{"formula": "Rh", "sg": "Fm-3m", "case": "Ti-Ti pair (Ti on Rh's site), 108-site supercell, 2.89 Å apart, on lattice sites 2.69 Å apart, sharing 4 host neighbours", "xc": "PBEsol on rescaled r2SCAN geometries", "remark": "the same calculation in r2SCAN missed its lab check on indium's pairs in Cu and Ag; the interaction reaches far, so further shells and periodic images may matter", "Eb (positive if bound) [eV]": -0.372}
{"formula": "cubic Mo", "sg": "No. 229", "case": "N-P pair (interstitial N and P on Mo's site), 108 atoms in the defect-free supercell", "xc": "DFT (r2SCAN)", "remark": "not checked against measurements; the interaction reaches far, so further shells and periodic images may matter", "binding energy Eb in the most energetically favorable arrangement identified (positive values indicate attraction) [eV]": 0.705}
{"formula": "isolated Pt atom on free-standing monolayer 1H-MoS₂ stretched biaxially by 4%, with two closest-spaced S vacancies on opposite faces", "xc": "HSE06+rVV10 on r2SCAN+rVV10 geometries", "remark": "the same calculation in r2SCAN+rVV10 missed its lab check", "E_sheet + E_free atom − E_sheet+atom at the most stable site [eV]": 5.91, "ΔE_min (ref. adatom on pristine sheet) [eV]": -2.76}
{"formula": "cubic Ir", "sg": "No. 225", "case": "Mn-N pair (Mn on Ir's site and interstitial N), cell with 108 lattice sites, defect–defect distance 3.22 Å, 2 bridging host atoms, N 4-fold coordinated to Ir", "xc": "RPBE on rescaled r2SCAN geometries", "remark": "not checked against measurements", "Eb (positive if bound) [eV]": 0.022}
{"formula": "cubic Cu", "sg": "No. 225", "case": "Zn-F pair (Zn on Cu's site and F on Cu's site), 108 sites, pair separation 3.94 Å, site-to-site distance 3.57 Å, zero shared host neighbours", "xc": "PBEsol on rescaled r2SCAN geometries", "remark": "the same calculation in r2SCAN missed its lab check on indium's pairs in Cu and Ag", "Eb (positive if bound) [eV]": 0.006}
{"formula": "orthorhombic NiSi", "sg": "No. 62", "case": "Al-Al pair (Al on Si's site), isostructural with MnP, 96 atomic sites per supercell", "xc": "PBEsol on rescaled r2SCAN geometries", "remark": "not checked against measurements", "binding energy Eb in the most energetically favorable arrangement identified (positive values indicate attraction) [eV]": 0.008}
{"formula": "single Ca adatom on suspended graphene containing a divacancy with its 4 edge atoms alternately replaced by N and O", "xc": "r2SCAN+rVV10", "remark": "this method missed its lab check", "E_sheet + E_free atom − E_sheet+atom at the most stable site [eV]": 4.38, "penetration transition-state energy vs. free atom [eV]": -2.98, "formation energy at the most stable site, referenced to bulk Ca [eV]": -2.15, "formation energy of the pass-through transition state, referenced to bulk Ca [eV]": -0.74, "ΔE_min (ref. adatom on pristine sheet) [eV]": -3.19, "transition-state energy for passing through the sheet, relative to an adatom on the pristine sheet [eV]": -1.79}
{"formula": "one W atom on free-standing pristine monolayer 1T-PtS2", "xc": "r2SCAN+rVV10", "remark": "this method missed its lab check; may not be converged; at its deepest site the atom has taken the place of one Pt, which it pushed off", "E_sheet + E_free atom − E_sheet+atom at the most stable site [eV]": 5.98, "formation energy at the most stable site, referenced to bulk W [eV]": 2.38}
{"formula": "single Cd atom on freestanding pristine monolayer 1T-TiS₂", "xc": "HSE06+rVV10 on r2SCAN+rVV10 geometries", "remark": "the same calculation in r2SCAN+rVV10 missed its lab check", "E_sheet + E_free atom − E_sheet+atom at the most stable site [eV]": 0.37, "penetration transition-state energy vs. free atom [eV]": 2.45}
{"formula": "one Cl atom on free-standing monolayer 1H-MoS2 with one S vacancy in the upper face", "xc": "RPBE-D3(0) on r2SCAN+rVV10 geometries", "remark": "barely checked against measurements", "atomic binding energy at the strongest binding site (free-atom reference, exothermic positive) [eV]": 2.83, "formation energy at the deepest site with ½ Cl₂ as reference [eV]": -1.53, "relative stability vs an adatom on the pristine sheet at the deepest site (negative = more stable) [eV]": -1.98}
{"formula": "one N atom on free-standing monolayer h-BN with a four-atom hole (one B and its three neighbours)", "xc": "HSE06-D3(BJ) on r2SCAN+rVV10 geometries", "remark": "barely checked against measurements", "atomic binding energy at the strongest binding site (free-atom reference, exothermic positive) [eV]": 6.52, "formation energy at the deepest site with ½ N₂ as reference [eV]": -1.65, "relative stability vs an adatom on the pristine sheet at the deepest site (negative = more stable) [eV]": -6.32}
{"formula": "one P atom on free-standing monolayer h-BN with a single B vacancy whose 3 rim atoms are replaced by O", "xc": "r2SCAN+rVV10", "remark": "barely checked against measurements", "atomic binding energy at the strongest binding site (free-atom reference, exothermic positive) [eV]": 0.15, "relative stability vs an adatom on the pristine sheet at the deepest site (negative = more stable) [eV]": -0.02}
{"formula": "hexagonal Ru", "sg": "No. 194", "case": "C-N pair (interstitial C and interstitial N), 96-site supercell, C–N distance 2.57 Å, 3 shared host neighbors, C coordinated by 6 Ru and N by 6 Ru", "xc": "DFT (r2SCAN)", "remark": "not checked against measurements", "Eb (positive if bound) [eV]": -0.381}
{"formula": "one S atom on free-standing monolayer h-BN with a 21.8° tilt boundary of pentagons and heptagons, with B-B bonds", "case": "the relaxed defect's two sides differ, and one is called the upper", "xc": "rev-vdW-DF2 on r2SCAN+rVV10 geometries", "remark": "barely checked against measurements; a lower site may be missing", "atomic binding energy at the strongest binding site (free-atom reference, exothermic positive) [eV]": 3.60, "relative stability vs an adatom on the pristine sheet at the deepest site (negative = more stable) [eV]": -2.63}
{"formula": "cubic Nb", "sg": "No. 229", "case": "H-O pair (interstitial H and interstitial O), 108 atoms in the defect-free supercell", "xc": "PBEsol on rescaled r2SCAN geometries", "remark": "not checked against measurements", "binding energy Eb in the most energetically favorable arrangement identified (positive values indicate attraction) [eV]": 0.064}
{"formula": "one Mg atom on substrate-free monolayer 1H-MoSe₂ with a Mo-centred vacancy including three of its first-shell Se atoms (cut from the top face)", "xc": "HSE06+rVV10 on r2SCAN+rVV10 geometries", "remark": "the same calculation in r2SCAN+rVV10 missed its lab check", "E_sheet + E_free atom − E_sheet+atom at the most stable site [eV]": 2.82, "penetration transition-state energy vs. free atom [eV]": -2.53, "ΔE_min (ref. adatom on pristine sheet) [eV]": -2.43, "transition-state energy for passing through the sheet, relative to an adatom on the pristine sheet [eV]": -2.14}
{"formula": "cubic AlNi", "sg": "No. 221", "case": "Ru-O pair (Ru on Ni's site and O off-centre on a vacant Ni site), isostructural with CsCl, 108 atomic sites per supercell", "xc": "RPBE on rescaled r2SCAN geometries", "remark": "not checked against measurements; may include binding to the vacancy beside O", "binding energy Eb in the most energetically favorable arrangement identified (positive values indicate attraction) [eV]": 0.106}
{"formula": "one vanadium atom on free-standing monolayer 1H-MoTe₂ with oxygen in place of one tellurium of the upper face", "xc": "r2SCAN+rVV10", "remark": "this method missed its lab check", "E_sheet + E_free atom − E_sheet+atom at the most stable site [eV]": 3.69, "penetration transition-state energy vs. free atom [eV]": -1.17, "formation energy at the most stable site, referenced to bulk V [eV]": 1.22, "formation energy of the pass-through transition state, referenced to bulk V [eV]": 3.74, "ΔE_min (ref. adatom on pristine sheet) [eV]": -1.84, "transition-state energy for passing through the sheet, relative to an adatom on the pristine sheet [eV]": 0.68}
{"formula": "isolated Zr atom on substrate-free 1T-HfSe₂ single layer with a cross-layer Se vacancy pair on nearest-neighbour top and bottom sites", "xc": "HSE06+rVV10 on r2SCAN+rVV10 geometries", "remark": "the same calculation in r2SCAN+rVV10 missed its lab check; the empty opening is metastable", "E_sheet + E_free atom − E_sheet+atom at the most stable site [eV]": 5.44, "penetration transition-state energy vs. free atom [eV]": -4.15, "ΔE_min (ref. adatom on pristine sheet) [eV]": -0.69, "transition-state energy for passing through the sheet, relative to an adatom on the pristine sheet [eV]": 0.61}
{"formula": "isolated Nb atom on substrate-free 1T-PtSe₂ single layer with a cross-layer Se vacancy pair on nearest-neighbour top and bottom sites", "xc": "HSE06+rVV10 on r2SCAN+rVV10 geometries", "remark": "the same calculation in r2SCAN+rVV10 missed its lab check; may not be converged; a lower state that displaces an atom of the sheet isn't counted", "E_sheet + E_free atom − E_sheet+atom at the most stable site [eV]": 6.87}
{"formula": "cubic AlRu", "sg": "No. 221", "case": "Mn-Mn pair (Mn on Al's site), CsCl type, 108-site supercell, r = 3.02 Å (lattice-site distance 2.98 Å), 4 common host neighbours, ferromagnetic configuration", "xc": "DFT (r2SCAN)", "remark": "not checked against measurements; the lone Mn would take another site where the host is poor in Ru", "Eb (positive if bound) [eV]": -0.093}
{"formula": "single Sr atom on freestanding monolayer 1H-WS₂ with one W and its six coordinating S atoms removed", "xc": "rev-vdW-DF2 on r2SCAN+rVV10 geometries", "remark": "the same calculation in r2SCAN+rVV10 missed its lab check; the empty opening is metastable", "E_sheet + E_free atom − E_sheet+atom at the most stable site [eV]": 5.28, "penetration transition-state energy vs. free atom [eV]": -4.51, "ΔE_min (ref. adatom on pristine sheet) [eV]": -4.43, "transition-state energy for passing through the sheet, relative to an adatom on the pristine sheet [eV]": -3.65}
{"formula": "isolated Cd atom on substrate-free 1T-HfSe₂ single layer with a cross-layer Se vacancy pair on nearest-neighbour top and bottom sites", "xc": "RPBE on r2SCAN+rVV10 geometries", "remark": "the same calculation in r2SCAN+rVV10 missed its lab check; the empty opening is metastable", "E_sheet + E_free atom − E_sheet+atom at the most stable site [eV]": 0.47, "penetration transition-state energy vs. free atom [eV]": 1.01, "ΔE_min (ref. adatom on pristine sheet) [eV]": -0.63, "transition-state energy for passing through the sheet, relative to an adatom on the pristine sheet [eV]": 0.85}
{"formula": "one H atom on free-standing monolayer h-BN with a four-atom hole (one N and its three neighbours) whose 6 rim atoms each carry one H", "xc": "RPBE-D3(0) on r2SCAN+rVV10 geometries", "remark": "barely checked against measurements", "atomic binding energy at the strongest binding site (free-atom reference, exothermic positive) [eV]": 0.06, "formation energy at the deepest site with ½ H₂ as reference [eV]": 2.23, "relative stability vs an adatom on the pristine sheet at the deepest site (negative = more stable) [eV]": -0.01}
{"formula": "one Ga atom on free-standing monolayer 1H-WSe2 with two neighbouring Se vacancies in the upper face", "xc": "RPBE on r2SCAN+rVV10 geometries", "remark": "the same calculation in r2SCAN+rVV10 missed its lab check", "E_sheet + E_free atom − E_sheet+atom at the most stable site [eV]": 1.33, "penetration transition-state energy vs. free atom [eV]": 1.82, "ΔE_min (ref. adatom on pristine sheet) [eV]": -0.86, "transition-state energy for passing through the sheet, relative to an adatom on the pristine sheet [eV]": 2.29}
{"formula": "graphene (free-standing) with a six-atom, single-ring hole whose 6 rim atoms each bear one F, plus one Si atom", "xc": "HSE06-D3(BJ) on r2SCAN+rVV10 geometries", "remark": "barely checked against measurements; a lower state that displaces an atom of the sheet isn't counted", "atomic binding energy at the strongest binding site (free-atom reference, exothermic positive) [eV]": 1.41, "relative stability vs an adatom on the pristine sheet at the deepest site (negative = more stable) [eV]": -0.87}
{"formula": "Ca adatom on a free-standing 1H-WS₂ monolayer with a nearest-neighbour S divacancy in the top layer", "xc": "r2SCAN+rVV10", "remark": "this method missed its lab check; at its deepest site the atom has taken the place of one S, which it pushed off", "E_sheet + E_free atom − E_sheet+atom at the most stable site [eV]": 3.98, "formation energy at the most stable site, referenced to bulk Ca [eV]": -1.74, "ΔE_min (ref. adatom on pristine sheet) [eV]": -2.76}
{"formula": "single Sr atom on free-standing 1H-MoS₂ monolayer with a double O_S substitution at one S column", "xc": "HSE06+rVV10 on r2SCAN+rVV10 geometries", "remark": "the same calculation in r2SCAN+rVV10 missed its lab check; may not be converged", "E_sheet + E_free atom − E_sheet+atom at the most stable site [eV]": 2.57, "penetration transition-state energy vs. free atom [eV]": 4.10, "ΔE_min (ref. adatom on pristine sheet) [eV]": -0.99, "transition-state energy for passing through the sheet, relative to an adatom on the pristine sheet [eV]": 5.68}
{"formula": "one Si atom on free-standing monolayer hexagonal BN containing one divacancy", "xc": "rev-vdW-DF2 on r2SCAN+rVV10 geometries", "remark": "barely checked against measurements", "atomic binding energy at the strongest binding site (free-atom reference, exothermic positive) [eV]": 8.73}
{"formula": "one Mn atom on free-standing pristine monolayer h-BN, at 2% biaxial tension", "xc": "RPBE on r2SCAN+rVV10 geometries", "remark": "the same calculation in r2SCAN+rVV10 missed its lab check", "E_sheet + E_free atom − E_sheet+atom at the most stable site [eV]": -0.08, "penetration transition-state energy vs. free atom [eV]": 5.95}
{"formula": "one O atom on free-standing graphene with a trivacancy", "xc": "HSE06-D3(BJ) on r2SCAN+rVV10 geometries", "remark": "barely checked against measurements", "atomic binding energy at the strongest binding site (free-atom reference, exothermic positive) [eV]": 7.56, "formation energy at the deepest site with ½ O₂ as reference [eV]": -4.88, "relative stability vs an adatom on the pristine sheet at the deepest site (negative = more stable) [eV]": -5.96}
{"formula": "tetragonal Al₂Cu", "sg": "No. 140", "case": "Si-O pair (Si on Cu's site and interstitial O), θ phase, 96-atom host supercell", "xc": "PBEsol on rescaled r2SCAN geometries", "remark": "not checked against measurements; the lone Si has another site of nearly the same energy", "binding energy Eb in the most energetically favorable arrangement identified (positive values indicate attraction) [eV]": -0.001}